{"compound": "Mg_W substitutional defect at the (112) symmetric [1-10]-tilt grain boundary in C11b WSi2", "system": "1 solute atom per 0.82 nm²", "method": "GGA-PBEsol", "remark": "not checked against measurements", "solute segregation energy to the energetically preferred site from a substitutional site in bulk WSi2 (negative if bound) [eV]": -1.20}
{"compound": "Cu substituting for Si at the coincidence interface of tetragonal WSi2(110) with Ti-terminated TiN(111)", "system": "substituting on the most compressed Si site, one solute atom per 0.71 nm², matched at 4:9 surface cells, rotated by 0.2°, TiN strained by 1.2% and 0.4%", "method": "r²SCAN", "remark": "not checked against measurements; an idealized interface, with no sites tried inside the TiN", "segregation energy relative to a substitutional site in bulk WSi2 (negative = favorable segregation) [eV]": 0.01}